We ran r2SCAN meta-GGA on the Σ11 (77-1)/(-5-57)[1-10] asymmetric tilt grain boundary in fcc Ir and found that its shortest Ir-Ir contact is 2.45 Å.